Simulation summary

[DFT (PBEsol)] tin at a Σ3 (110) twist grain boundary in body-centered cubic molybdenum, 1.19 solute atoms per nm² (remark: the same calculation in r2SCAN missed its lab check): segregation energy at the most favorable segregation site, referenced to the lowest-energy bulk Mo site (negative means segregation is favorable) = -0.12 eV